Task: estimate the MACE-MPA-0 (machine-learned potential) result for ordered Hg₁.₅Zn₁.₅Ga [Amm2, orthorhombic].
Answer: formation energy 0.1 eV atom⁻¹

Q: What does r²SCAN give for ordered Ta₀.₄Nb₀.₆C [R3̄m, rhombohedral]?
A: The density of electronic states g(E) within roughly 0.2 eV on either side of the Fermi level is 0.339 states/eV per atom.